Simulation summary

r²SCAN predicts that the (20-21) surface of YPdIn [P-62m] has a surface energy of 1.2 J m-2. r²SCAN predicts that a trigonal La12Ag3InGe4S28(10-11) slab [P3, No. 143] (remark: perhaps lowered by a distortion) has a surface energy of 0.6 J m-2. r2SCAN+rVV10 gives a triclinic RhTe7Se32(1-10) slab [P1, No. 1] (remark: perhaps lowered by a distortion) a surface energy of 0.2 J m-2. r2SCAN+rVV10 gives a monoclinic ScTeSe4(310) slab [C2/m, No. 12] a surface energy of 0.2 J m-2. r²SCAN gives a triclinic Fe3Al3Si2(010) slab [P-1, No. 2] a surface energy of 1.8 J m-2. r²SCAN gives a monoclinic CuGaTeSe(20-1) slab [Cc, No. 9] a surface energy of 0.4 J m-2. r2SCAN+rVV10 gives an orthorhombic Cs2MgTe2(110) slab [Ibam, No. 72] a surface energy of 0.2 J m-2. r²SCAN predicts that the (001) surface of MgPdAl6 [P4/mmm] has a surface energy of 1.0 J m-2. r²SCAN gives the (110) surface of BaCa7F16 [Fm-3m] a surface energy of 0.6 J m-2. r²SCAN predicts that a tetragonal PrMg8Zn4(301) slab [I4/mmm, No. 139] has a surface energy of 1.0 J m-2. r²SCAN gives the (021) surface of Ti2Be2Ga [Cmmm] a surface energy of 2.3 J m-2. r²SCAN predicts that a gamma-zinc orthophosphate(13-1) slab [P2_1/c, No. 14] has a surface energy of 0.7 J m-2. r²SCAN gives a tetragonal TiNiIr2(110) slab [P4/mmm, No. 123] (no spin) a surface energy of 2.9 J m-2. r²SCAN gives the (001) surface of ScCo2Si2 [I4/mmm] (no spin) a surface energy of 1.9 J m-2. r²SCAN predicts that a cubic PbPtS(100) slab [P2_13, No. 198] has a surface energy of 0.7 J m-2. r²SCAN gives a rhombohedral ZnScGaO4(0001) slab [R3m, No. 160] a surface energy of 1.6 J m-2.